First-principles data

Mo/Si-terminated tetragonal MoSi₂(110) with one Si atom 4.5 Å below the surface replaced by B was studied in r2SCAN+rVV10 on rescaled rev-vdW-DF2 geometries (remark: the same calculation in rev-vdW-DF2 missed its lab check on pure metals), where its formation energy of substitutional B at the Si site relative to BH₃(g) − 3/2 H₂(g) and Si(s) equals 0.77 eV.

Within RPBE, stepped Cu(100) with a single Cu adatom and a close-packed step having Zn at every second edge position (remark: the same calculation in r2SCAN+rVV10 missed its lab check on metal adatoms; the added element's arrangement is assumed) is found to have an E_ads(step foot) relative to the gas-phase atom (negative = exothermic) of -2.821 eV.

Within CCSD(T)//ωB97X-D3(BJ), the gas-phase dissociative ionization e⁻ + GaMeBr2 → GaMeBr⁺ + Br + 2 e⁻ (remark: not checked against measurements) is found to have a thermodynamic energy threshold E_thr at 0 K of 10.67 eV.

Within PBEsol, a superlattice of alternating (001) layers of perovskite SrTiO₃ and LaAlO₃ (3 and 1 cation planes in turn, stress-free, space group P4bm, pseudocubic axes a ≤ b, single domain at 0 K and fixed strain) (remark: the same calculation in r2SCAN+rVV10 missed its lab check; omits the quantum motion that keeps real SrTiO3 non-polar) is found to have a Tr(ε_static)/3 of 137, a static dielectric constant along the stacking direction of 41.4, a static κ along the a axis of 184, a static εr along b of 184 and a c-axis static κ of 41.4.

Within PBEsol, polar orthorhombic (Pca21) HfO2 with Y on 12.5% of the cation sites and compensating vacancies on 3.12% of the O sites, with the dopants filling adjacent cation planes in turn, normal to the polar phase's c axis (stress-free, Hf28Y4O62 cell, single domain, axis 1 the long one and 3 along the polarization as counted from fluorite) (remark: not checked against measurements; a more distorted form of the stress-free polar phase is lower) is found to have an elastic constant C44 of 80 GPa, an elastic constant C55 of 77 GPa and an elastic constant C66 of 105 GPa.

An O atom (bonded to 2 In and 2 Zn; 3.68 Å from the defect) at an O vacancy (charge 0; the missing O was bonded to 1 Ga and 2 Zn; nearest metals Ga at 1.6 Å, Zn at 1.7 Å, Zn at 1.8 Å, In at 3.0 Å and Ga at 3.4 Å) in amorphous In-Ga-Zn oxide (In:Ga:Zn = 5:1:3) was studied in r2SCAN (remark: not checked against measurements; a learned potential made the glass; with the core hole its sign may differ), where its initial-state O 1s core-level binding energy shift relative to the O average in the defect-free film equals 0.26 eV and its initial-state contribution to the O 1s binding energy shift, referenced to the same atom with no defect present equals -0.01 eV.

Within rev-vdW-DF2, the reaction Hf(N(CH3)2)2* → Hf(N(CH3)2)* + N(CH3)2* on Si-terminated HfSi(210) (axes b < c < a) (remark: the saddle has no imaginary mode on a rigid slab) is found to have a length of the breaking Hf-N bond in the transition state of 4.04 Å, a q_ads(TS), net Bader charge of -0.23 e and a zero-point energy correction to the forward activation energy of -0.02 eV.

Within PBEsol + Kubo-Greenwood, amorphous Ni5Al3 (melt-quenched, atoms at rest) (remark: the same calculation in r2SCAN missed its lab check on glasses; a learned potential made the glass) is found to have a ρ0 of 86.8 micro-ohm cm.

Within rev-vdW-DF2 on r2SCAN+rVV10 geometries, the reaction Si-O + HF → Si-F + H-O of one molecule with one Si-O bond in amorphous silicon oxycarbide with 9% C and no H (modelled as Si42C10O64) (mean over 3 typical bonds) (remark: the same calculation in r2SCAN+rVV10 missed its lab check on reaction energies; the glass is a bond-switching model; at some sites the attacked bond doesn't fully break) is found to have a ΔrE relative to the infinitely separated molecule and glass, negative if exoergic of 0.33 eV.

Within scalar-relativistic r2SCAN, an isolated pair of neutral In atoms (lowest electronic state found, the interaction energy over the bare nuclei's repulsion) (remark: not checked against measurements) is found to have a V(r)/[Z₁Z₂e²/(4πε₀r)] at a separation of 1.4 Å of 0.00197, a V(r)/[Z₁Z₂e²/(4πε₀r)] at a separation of 1.5 Å of 0.00137, a V(r)/[Z₁Z₂e²/(4πε₀r)] at a separation of 1.6 Å of 0.000943, a V(r)/[Z₁Z₂e²/(4πε₀r)] at a separation of 1.8 Å of 0.000428, a V(r)/[Z₁Z₂e²/(4πε₀r)] at a separation of 2 Å of 0.000160 and a V(r)/[Z₁Z₂e²/(4πε₀r)] at a separation of 2.2 Å of 1.76e-05.

the gas-phase dissociative electron attachment e⁻ + Ta(NtBu)Br → Ta(NtBu)⁻ + Br was studied in ωB97M-V//ωB97X-D3(BJ) (remark: not checked against measurements; a ground state's spin is unsure; spin-contaminated), where its thermodynamic energy threshold E_thr at 0 K equals 3.38 eV.

Within r2SCAN, N solute atom at an O lattice site near the I2 SF on (0001) of ZnO (space group P6₃mc, #186) (charge -1) is found to have a nitrogen Bader net charge at the nearest site to the fault plane of -1.51 e, a shortest interatomic distance from N at the site adjacent to the fault plane (closest site) of 1.907 Å, a QTAIM charge of N at a site remote from the fault of -1.53 e and a dNN(N) far from the fault of 1.907 Å.

CH₂CHCH₂(ads) → CH₂CCH₂(ads) + H(ads) on Si-terminated IrSi(011) (axes b < a < c) was studied in harmonic transition-state theory on rev-vdW-DF2 (remark: this method missed its lab check on barriers), where its log10 of the forward rate constant in s⁻¹ at 200 °C equals 0.8, its log10 of the forward rate constant in s⁻¹ at 300 °C equals 3.0, its log10 of the forward rate constant in s⁻¹ at 400 °C equals 4.5 and its log10 of the backward rate constant in site⁻¹ s⁻¹ at 300 °C and unit coverages equals 7.2.

Within r2SCAN+rVV10, a surface Rh atom (bonded to 9 Rh, and to Mo of the adsorbate; 0.1 Å above the adsorbate-free surface's top heavy atom; one of 3 alike) beside the adsorbed product of the step MoO2Cl* → MoO2* + Cl* (earlier: MoO2Cl2 dissociates at its bond to Cl) on adsorbate-free Rh(111) (coverage 1.01 per nm²) (remark: the product may have lower forms) is found to have a shortest Rh-Rh bond distance of 2.60 Å, a longest Rh-Rh bond distance of 2.81 Å and a Rh(surface)-Mo(adsorbate) bond distance of 2.42 Å.

the gas-phase reaction Se(NMe2) → Se + NMe2 was studied in a collision-limit estimate on PBE0-D3(BJ) (remark: not checked against measurements), where its log10 of an upper bound on the high-pressure rate constant in s⁻¹ at 200 °C equals -10.4, its log10 of an upper bound on the high-pressure rate constant in s⁻¹ at 300 °C equals -5.7 and its log10 of an upper bound on the high-pressure rate constant in s⁻¹ at 400 °C equals -2.4.

Within r2SCAN+rVV10, Gd,Sc-codoped polar orthorhombic (Pca2_1) ZrO₂ with Gd on 6.25% and Sc on 6.25% of the cation sites and compensating vacancies on 3.12% of the O sites (stress-free, one quasi-random Zr28Gd2Sc2O62 cell, lowest unconstrained path found for polarization reversal in 32 formula units) (remark: a more distorted form of the stress-free polar phase is lower; 4f levels left out) is found to have a volume per cation site at the transition state of 34.24 Å3 and a calculated energy band gap (at the transition state) of 4.12 eV.

an isolated pair of neutral Al and Bi atoms (lowest electronic state found, relative to the separate atoms) was studied in scalar-relativistic r2SCAN (remark: not checked against measurements), where its interaction energy at a separation of 0.6 Å equals 917.0 eV, its interaction energy at a separation of 0.7 Å equals 556.8 eV, its interaction energy at a separation of 0.8 Å equals 345.8 eV and its interaction energy at a separation of 0.9 Å equals 215.8 eV.

Within PBE0-D3(BJ), the gas-phase reaction AlCl2 → AlCl + Cl is found to have a d_reactant(Al-Cl), leaving ligand of 2.101 Å, a summed Wiberg-Mayer bond order to the departing ligand of 1.00, a relaxed stretching force constant of the bond being broken of 241 N/m, a QTAIM charge of the leaving ligand in the reactant of -0.81 e and a ΔE_elec for dissociation into unrelaxed fragments of 310 kJ/mol.

CH₃CH(ads) → CH₃(ads) + CH(ads) on mixed-terminated (Co/Si) CoSi(100) was studied in RPBE//rev-vdW-DF2 (remark: not checked against measurements), where its reaction energy for separately adsorbed reactants and products equals 0.24 eV.

BaMg2Si2 (space group I4/mmm) (r2SCAN structure) was studied in r2SCAN + Boltzmann transport with a constant mean free path (remark: this method missed its lab check; the bands' parts of the mean Hall coefficient nearly cancel, so unequal scattering could change even its sign), where its ordinary Hall coefficient for B ∥ a and ωcτ ≪ 1 at 295 K (RH < 0 for electrons) equals 21.9 ×10⁻¹⁰ m³/C, its initial slope dρ_H/dB of the ordinary Hall resistivity at 295 K for B ∥ c (negative if electron-like) equals -17.4 ×10⁻¹⁰ m³/C and its direction-averaged initial slope dρ_H/dB of the ordinary Hall resistivity at 295 K (negative if electron-like) equals 8.79 ×10⁻¹⁰ m³/C.

LaRuGe₃ (space group I4mm, #107) (r2SCAN structure) was studied in HSE06 + Boltzmann transport with a constant relaxation time (remark: the same calculation in r2SCAN missed its lab check on Hall coefficients for a constant mean free path), where its ordinary Hall coefficient for B ∥ a and ωcτ ≪ 1 at 295 K (RH < 0 for electrons) equals 1.83 ×10⁻¹⁰ m³/C, its initial slope dρ_H/dB of the ordinary Hall resistivity at 295 K for B ∥ c (negative if electron-like) equals 3.73 ×10⁻¹⁰ m³/C and its direction-averaged initial slope dρ_H/dB of the ordinary Hall resistivity at 295 K (negative if electron-like) equals 2.46 ×10⁻¹⁰ m³/C.

Within r2SCAN ΔSCF on r2SCAN+rVV10 geometries, a C atom (in C4H14N3Zr; bonded to 3 H and N; one of 4 alike) of the adsorbed product of the step O-Zr(NMe2)3* + NH3 → O-Zr(NH2)(NMe2)2* + HNMe2 (earlier: Zr(NMe2)4 binds at O-H and loses NMe2 as HNMe2) on α-cristobalite SiO2(101) with 4.9 single silanols per nm² (coverage 0.61 per nm²) (remark: its lab check passed, but had no case like this; the product may have lower forms) is found to have a C 1s binding energy (referenced to the vacuum level of the adsorbate-free surface, calibrated to one measured line) of 290.77 eV.

Within ωB97X-D3(BJ), the transition state of the gas-phase reaction HfCp2Cl2 + SiH(NH2)3 → HfHCpCl2 + Si(NH2)3(cyclo[CHCHCHCHCH]) (singlet path; second reactant: a molecular model of a hydride on nitride; surface modeled: silicon nitride) is found to have a length of the breaking Hf–C bond of 2.49 Å, a Mayer bond order of the scissile hafnium–carbon bond of 0.91, a length of the breaking Si–H bond of 1.67 Å, a Mayer bond order of the scissile silicon–hydrogen bond of 0.40, a d(Hf–H) of the forming bond of 1.94 Å and a forming-bond Hf-H Mayer BO of 0.51.

the CsCl-type RuSi(110) / 4 atomic planes of hcp Ru(0001) / CsCl-type RuSi(110) junction (listed from the bottom up, matched at 8:15:8 surface cells, strained by up to 1.1%, close-packed rows parallel) was studied in r2SCAN (remark: an idealized interface), where its interlayer spacing (between the lower RuSi and the Ru) equals 2.20 Å, its minimum Si-Ru distance between the bottom RuSi layer and the Ru layer equals 2.43 Å and its shortest Ru-Ru distance (between the lower RuSi and the Ru) equals 2.66 Å.

Within PBEsol on HSE06 geometries, the model's 2 In atoms bonded to seven O in the amorphous InGa3Zn2O8 in a stack of a-HfO₂-coated a-InGa₃Zn₂O₈ (remark: atoms' shifts narrowly missed their lab check; one small model of the interface) is found to have a mean initial-state ΔBE(In 3d) relative to the a-InGa₃Zn₂O₈ interior average of 0.12 eV, a min. initial-state In 3d CLS (vs. a-InGa₃Zn₂O₈ interior average) of 0.08 eV and a maximum initial-state In 3d core-level shift relative to the mean line inside the amorphous InGa₃Zn₂O₈ of 0.17 eV.

Within HSE06 on r2SCAN geometries, a Zn atom (bonded to 4 O and 1 H; to 6 O without the defect; 1.80 Å from the defect) at interstitial H (charge -1; as H on metal; nearest metals Ga at 1.8 Å, Zn at 1.8 Å, Zn at 2.0 Å, Ga at 2.7 Å and In at 3.5 Å) in amorphous InGaZnO₄ cooled from the melt at 270 K/ps (remark: such values missed their lab check; a learned potential made the glass; usually not the lowest form at this charge) is found to have a ⁶⁷Zn NQCC (C_Q) of 20.9 MHz.

Within transition-state theory on r2SCAN+rVV10 (no better than guessing on published processes), the initial uptake of tricarbonyl(trimethylenemethane)ruthenium after the inhibitor acetylacetone (enol) (100 Pa; a layer with a one-molecule gap in each cell wherever it stays) on bare TiSi₂(001) (C54 phase) vs OH-terminated amorphous SiO₂ (4.1 groups/nm²) (precursor at 10 Pa) (remark: this method missed its lab check on sticking probabilities; first steps on ideal surfaces, not a film's selectivity; one patch of a glass that a learned potential made; the limits are for a further step that takes 1 s or no time; the reference surface relaxed to a lower form; the slab has a lower form; this approach missed its lab check on selectivity; uptake on TiSi2(001) is rough) is found to have a lower-bound estimate of the decadic logarithm of the uptake-rate ratio of TiSi₂(001) to SiO₂ at 250 °C of 7.2, a lower-bound estimate of the decadic logarithm of the uptake-rate ratio of TiSi₂(001) to SiO₂ at 350 °C of 5.7, an upper limit of log10 of the uptake rate on TiSi₂(001) over that on SiO₂ at 250 °C of 8.7 and an upper limit of log10 of the uptake rate on TiSi₂(001) over that on SiO₂ at 350 °C of 10.3.

adsorbed cyclo[CH₂CH₂CH₂CHCH] on the Si-terminated TaSi₂(101̄2) surface was studied in rev-vdW-DF2 (remark: this method missed its lab check), where its adsorption energy (negative values indicate binding) equals -1.04 eV and its formation energy relative to CH₄(g) and H₂(g) equals 3.77 eV.

Within r2SCAN, LaTe3 (space group Cmcm) (r2SCAN structure, axes a < c < b) (remark: without dispersion, so weakly bound layers or chains may lie too far apart) is found to have a (ρ₀λ)_a, constant mean free path of 14.8 ×10⁻¹⁶ Ω m², a (ρ₀λ)_b, constant mean free path of 3330 ×10⁻¹⁶ Ω m², a (ρ₀λ)_c, constant mean free path of 14.8 ×10⁻¹⁶ Ω m² and a resistivity × mean free path (constant MFP, based on direction-averaged conductivity) of 22.2 ×10⁻¹⁶ Ω m².

Within rev-vdW-DF2, a supported Mn_2 cluster on bare m-HfO₂(1̄11) (lowest form found, unreacted with the surface) (remark: the same calculation in r2SCAN+rVV10 missed its lab check) is found to have an energy released per atom on forming the adsorbed cluster from free gas-phase atoms (positive if exothermic) of 1.66 eV.

Within LDA on r2SCAN geometries, the antiphase domain boundary on (110) in InSb (space group F4̄3m, #216) (after sliding sideways from the ideal structure) (remark: not checked against measurements) is found to have a planar fault energy of 194 mJ/m².

Within B3LYP-D4/C-PCM, the third transition state in the aqueous cleavage of the Si-O bond of SiF2-O in the ring SiF2O(SiH2O)4 (a cluster model of SiO2) by water (helped by H3PO4) (3 further explicit waters, etchant at 1 mol/L, associative path; at this point: Si-O breaks) is found to have a length of the Si–O bond to the leaving group of 2.183 Å and a magnitude of the imaginary vibrational frequency of 108 cm^-1.